Crystal  Symmetry  Case  Functional  Result
Ag1 Al2 Au1 Te4  I-4  -  r2SCAN  ΔEf -0.39 eV/atom
Cd1 O6 Si1 Te1  P312  -  r2SCAN  conduction-band effective mass 0.34 m0
Cl6 Sb1 Tl1  R-3  -  HSE06  computed VBM–CBM gap 3.15 eV
Pd5HgSe  P4/mmm  -  r2SCAN  V/N 16.6 Å^3/atom
Ba1 In1 La1 Te3  Imm2  -  r2SCAN with spin-orbit coupling  spin splitting at the top of the valence band with the r2SCAN meta-GGA 4 meV; Rashba parameter at the VBM (r2SCAN) 0.24 eV Å; proportion of spin along one axis at the top of the valence band (r2SCAN meta-GGA) 83 %; r2SCAN overall share of valence-band-edge spins along a single axis 83 %; spin splitting at the bottom of the conduction band with the r2SCAN meta-GGA 2 meV
SrAgScS3  Cmcm  -  PBEsol  ΔEf -1.55 eV/atom
Ba3 Bi5 Hf1  P6_3/mcm  -  r2SCAN+rVV10  V/N 34.6 Å^3/atom
Li1 Na2 Sb1 Se3  Pna2_1  -  r2SCAN+rVV10  magnetization M 0.00 μB/atom
Ge1 Ni1 Se1  F-43m  wavelength: 633, thickness: 10  PBEsol, from the optical spectrum  Drude plasma energy ħω_p 2.00 eV
Cl4 I1 Sc1  C2/m  -  r2SCAN, of the electrons alone, at long wavelengths  optical birefringence 0.511; n 1.954
Bi1 Cl2 La1 S2  Pmn2_1  -  r2SCAN  V/N 27.0 Å^3/atom
TlBa2NbO6  I4/m  -  G0W0 from r2SCAN  computed direct–fundamental quasiparticle gap difference (G₀W₀, electron–hole interaction neglected) 0.13 eV